First-principles data

compound  space group  case  method  result
TaI$_2$Cl$_2$  Immm  -  r²SCAN+rVV10  hole effective mass along a 1.7 m0; m*$_h$,∥c 33 m0
Rb$_3$NaNp$_2$Te$_6$  C2/m  237Np Mössbauer parameters  r²SCAN+rVV10  Np Mössbauer isomer shift with respect to NpAl$_2$ 4 mm/s
Cr$_2$Se$_2$IBr  Pmm2  -  HSE06 hybrid DFT  calculated energy band gap 0.96 eV
CsTiCl$_5$  Imm2  -  r²SCAN+rVV10 shifted to the HSE06 gap  threshold energy for direct absorption of 1 per micrometer 3.94 eV; calculated blueshift of the absorption onset from the bandgap 0.07 eV; threshold energy for direct absorption of 10 per micrometer 4.06 eV; direct-transition absorption coefficient α(589 nm) 0.00 per μm; maximum theoretical PV efficiency for a 0.5-micrometer-thick absorber (direct absorption only) 0.1 %
DyMnB$_4$  Pbam  -  r2SCAN meta-GGA  total moment (4f moments not included) 0.00 μB per formula unit
Hf$_3$Se$_4$  C2/m  -  r2SCAN meta-GGA  400–700 nm absorption cross section per volume of a sphere in water in the small-particle limit 16 μm²/μm³; 700–1350 nm absorption cross section per volume of a sphere in water in the small-particle limit 8.1 μm²/μm³
Sr$_2$Pt$_2$Sn$_3$  C2/m  -  r2SCAN meta-GGA  single-crystal elastic constant C44 41.0 GPa; single-crystal elastic constant C55 22.1 GPa; single-crystal elastic constant C66 28.8 GPa; single-crystal elastic constant C15 6.3 GPa; single-crystal elastic constant C25 -2.6 GPa; single-crystal elastic constant C35 4.6 GPa
Sc4IrAg  F-43m  -  r2SCAN meta-GGA  bare plasma frequency ω$_{pl}$ 1.24 eV; square root of the mean-square Fermi velocity 1.13 ×10⁵ m/s; ρλ 39.6 ×10⁻¹⁶ Ω m²
Sc2NiCu6  C2/m  -  r2SCAN meta-GGA  Sc 3d contribution to N(E$_F$) in states per eV per Sc atom 0.60; Ni 3d contribution to N(E$_F$) in states per eV per Ni atom 0.31; Cu 3d contribution to N(E$_F$) in states per eV per Cu atom 0.079
Ba6SbI3Br2  C2/m  -  r²SCAN+rVV10  number of 5p electrons per iodine atom in filled states 5.7; I 5p-band center vs. E$_F$ (occupied states) -5.62 eV; number of 4p electrons per bromine atom in filled states 5.7; Br 4p-band center vs. E$_F$ (occupied states) -6.40 eV
Y3Mg2Pd3In  Amm2  -  r2SCAN meta-GGA  wavelength at the reflectance minimum 400 nm; reflectivity at the dip 40 %
Mg$_3$Ni$_2$  R-3  -  r2SCAN meta-GGA  unscreened free-carrier plasma energy ħω_p 3.97 eV; smallest principal Drude plasma energy ħω_p 3.75 eV; energy of the lowest-lying plasmon 11.82 eV; LSPR quality factor −ε′/ε″ (λ = 633 nm) 0.40; opaque-surface solar absorptance α$_{sol}$ 34 %; T$_{lum}$ (film thickness 10 nm) 26 %
Mg$_2$Zn$_2$In  P4/mbm  -  r2SCAN meta-GGA  E$_{form}$ -0.07 eV per atom
Sc$_6$Hf$_2$Zr  P-6m2  -  r2SCAN meta-GGA  size of the spin moment per scandium atom with spin-orbit interaction included 0.28 Bohr magnetons; total spin mag. moment incl. SO coupling 2.82 μB per formula unit
CaInGa$_4$  P6/mmm  -  r2SCAN meta-GGA  size of the In NMR quadrupolar coupling C$_Q$ 30.1 MHz; highest nuclear quadrupole resonance frequency of indium 5.01 MHz; main component V$_{zz}$ of the EFG tensor at Ga 2.83 ×10²¹ V/m²; η$_Q$(Ga) 0.03; size of the Ga NMR quadrupolar coupling C$_Q$ 11.7 MHz; highest nuclear quadrupole resonance frequency of gallium 5.86 MHz
ordered AgGa$_{0.5}$Al$_{1.5}$  P2$_1$/m  -  r2SCAN meta-GGA  ε$_2$^inter(3 eV) 15; ε$_2$^inter(5 eV) 2.9
SrYGa$_2$  P4/mmm  -  r2SCAN meta-GGA  main component V$_{zz}$ of the EFG tensor at Ga 1.42 ×10²¹ V/m²; η$_Q$(Ga) 0.00; size of the Ga NMR quadrupolar coupling C$_Q$ 5.86 MHz; highest nuclear quadrupole resonance frequency of gallium 2.93 MHz
GdFe$_3$(BO$_3$)$_4$  P3$_1$21  -  r²SCAN+U  hole effective mass in the ab plane 3.6 m0; m*$_h$,∥c 5.5 m0
La3Ga2Ge2  C2/m  -  r2SCAN meta-GGA  L* value 75; CIELAB a* -1; colour coordinate b* 3; chroma C* 3
BiInSe$_2$  R3m  -  r²SCAN+rVV10  electron eff. mass (ab plane) 0.32 m0; electron effective mass along the c axis 0.18 m0
Ca3Cu3Zn  C2/m  -  r2SCAN meta-GGA  bare plasma frequency ω$_{pl}$ 3.67 eV; square root of the mean-square Fermi velocity 4.80 ×10⁵ m/s; ρλ 18.9 ×10⁻¹⁶ Ω m²; minimum plasma frequency 2.77 eV; plasma frequency along the direction where it is highest 4.25 eV; product of bulk resistivity and mean free path (ρ$_{0λ}$) along the optimal axis 15.1 ×10⁻¹⁶ Ω m²
Y$_4$MgSe$_7$  Cm  -  r²SCAN+rVV10 shifted to the HSE06 gap  index of refraction at 589 nm for light polarized 33° from the c-axis 2.83; refractive index for 589 nm light polarised at an angle of 18° to the a-axis 2.90; real part of the refractive index for E ∥ b at 589 nm 3.00
CsPa$_2$Br$_8$  P-1  -  r²SCAN+rVV10 shifted to the HSE06 gap  n (λ = 589 nm, E at 34° to b) 1.88; index of refraction at 589 nm for light polarized 5° from the c-axis 1.92; refractive index for 589 nm light polarised at an angle of 49° to the a-axis 2.25
LaCoRhSn$_2$  P4/nmm  -  r2SCAN meta-GGA  E$_{form}$ -0.55 eV per atom